Q: What does r²SCAN give for O at the 77° (9 -5 -4 -3)/(-3 8 -5 -7) asymmetric GB in hcp Ru (lowest arrangement found, 8.69 solute atoms per nm²) (remark: not checked against measurements; the solute changed the boundary's structure; a lower structure may exist)?
A: The mean E_seg per solute from the lowest-energy site in bulk Ru, negative if bound is -2.40 eV.